the study of adsorption in HSE06+D4 (starting from r²SCAN's structures) run on GaHg3Mg4 in P4/mmm, (110) surface plane finished: adsorption energy of Cl by HSE06+D4 = -1.71 eV